Simulation summary

Compound	System	Theory	Remark	Classical electron capture barrier at charge +1 from the configuration coordinate diagram [eV]
4H-SiC	complex formed by an arsenic-on-silicon substitution and a phosphorus-on-carbon substitution (AsSi–PC), on the hexagonal site of C and the quasi-cubic site of Si, net spin 1 μB at charge +1 and 0 μB at charge 0	DD-r2SCAN	one charge is never the lowest (negative U); the same atoms are lower as another defect; from an extrapolated curve; such barriers missed their lab check, and real ones can be far lower	0.05